First-principles data

PET-MAD-S 1.6 (machine-learned potential) gives YScO3 (P-3m1) (2 + 2 superlattice) a volume of 12.3 Å³ per atom.
Stillinger-Weber (force field) predicts that CdSeTeZn (Pmm2) (superlattice, 1/1 stacking) has a volume of 28.0 Å³ per atom.
EAM (force field) predicts that CoPd (P-6m2) has a volume of 13.2 Å³ per atom.
PBE predicts that In₂PSb (P4̄m2) has a volume of 31.2 Å³ per atom.
PBE predicts that Br₃Cl₃Cs₂W (R3̄m) (superlattice, 2/2 stacking) has a volume of 35.5 Å³ per atom.
MACE-MPA-0 (machine-learned potential) predicts that GeTi (F4̄3m) has a volume of 25.8 Å³ per atom.
GFN1-xTB (tight binding) predicts that SSeW (R3m) (superlattice, 1/1 stacking) has a volume of 17.5 Å³ per atom.
PET-OMat-S (machine-learned potential) gives SrCa (P4/mmm) (1 + 1 superlattice) a volume of 48.2 Å³ per atom.
PET-OMat-S (machine-learned potential) predicts that Cr₂N₂NbRu (P4mm) has a volume of 11.0 Å³ per atom.
CHGNet 0.3.0+D3(BJ) (machine-learned potential) predicts that MoSSe₃W (P3m1) (superlattice, 1/1 stacking) has a volume of 19.3 Å³ per atom.
PBE+D3(BJ) gives C₄NbSb₂Ta (P3m1) (superlattice, 1/1 stacking) a volume of 17.6 Å³ per atom.
r²SCAN predicts that AsGa₃PSb (Imm2) has a volume of 23.8 Å³ per atom.